DFT (r2SCAN) run on Mo1 N5 Ti3 (No. 12) finished: formation enthalpy = -1.46 eV atom⁻¹
derived from the RPA on the spins' coupling (on r2SCAN+U's orbitals) run on Cr6 La6 O17 (No. 5) finished: RPA energy of the ferromagnetic state relative to the most stable antiparallel order = 182 meV per magnetic atom
derived from r2SCAN and from the RPA on formation and cohesion (on r2SCAN's orbitals) run on spinel magnesium thioaluminate finished: abs(ΔE_f(RPA) − ΔE_f(DFT)) = 0.11 eV atom⁻¹
DFT (r2SCAN) run on Ca1 Li2 Ni1 O3 (No. 160) (remark: the magnetic order is undecided) finished: largest site-resolved magnetic moment = 1.64 Bohr magnetons, saturation magnetization = 0.34 T, E(lowest non-FM order) − E(FM) = 0.0 meV per magnetic atom